formula, system, functional, remark, result
the reaction AlBrI2* → AlI2* + Br* on Al-terminated Al3Ta(110), -, r²SCAN+rVV10//rev-vdW-DF2, the same calculation in rev-vdW-DF2 missed its lab check, reaction barrier measured from the adsorbed reactant 0.43 eV; TS energy vs. gas-phase reactant -2.26 eV
Mo(CH2CHCHCH2)2(CH2CHCCH2)(a) → Mo(CH2CHCHCH2)2(a) + CH2CHCCH2(a) on the molybdenum (110) surface, -, r²SCAN+rVV10//rev-vdW-DF2, "the same calculation in rev-vdW-DF2 missed its lab check; only an estimate, as no saddle converged; further bonds break past the saddle", reaction barrier measured from the adsorbed reactant 0.44 eV
dissociation of adsorbed BO into adsorbed B and O on Al/Sc-terminated Al3Sc(111), -, rev-vdW-DF2, this method missed its lab check; the saddle has no imaginary mode on a rigid slab; the surface itself rearranges, reaction barrier measured from the adsorbed reactant 0.53 eV
elementary step *NiCl → *Ni + *Cl on the Si-terminated (111) surface of NiSi2, -, optB88-vdW//rev-vdW-DF2, the same calculation in rev-vdW-DF2 missed its lab check, reaction barrier measured from the adsorbed reactant 1.00 eV
conversion of adsorbed Mo(NH2)Cl2 to adsorbed Mo(HCl)(NH)Cl on Mo/N-terminated β-Mo2N(001), -, RPBE//rev-vdW-DF2, "only an estimate, as no saddle converged", reaction barrier measured from the adsorbed reactant 2.19 eV
reaction Sc(acac)3* → Sc(acac)2* + acac* on Sc/Si-terminated ScSi(010) (axes c < a < b), acac: acetylacetonate, RPBE//rev-vdW-DF2, the program warned about an electronic state, reaction barrier measured from the adsorbed reactant 0.71 eV; TS energy vs. gas-phase reactant -1.49 eV
the reaction cyclo[C(CHCH)CH(O)CHCHCHCH]* → cyclo[C(CHC)CH(O)CHCHCHCH]* + H* on Ru(10-11), -, r²SCAN+rVV10//rev-vdW-DF2, the same calculation in rev-vdW-DF2 missed its lab check, reaction barrier measured from the adsorbed reactant 0.45 eV
"*SiH2N(C(CH3)(NCH3))(CH3) → *SiHN(C(CH3)(NCH3))(CH3) + *H on δ-Ni2Si(100) (Ni-term., b < a < c)", -, r²SCAN+rVV10//rev-vdW-DF2, the same calculation in rev-vdW-DF2 missed its lab check, reaction barrier measured from the adsorbed reactant 0.37 eV